First-principles data

| crystal | symmetry | method | density of states within about 0.4 eV of the Fermi energy [states/eV per atom] |
|---|---|---|---|
| tetragonal Y₆Cu₄AgAu | I4/mmm | GAM | 0.939 |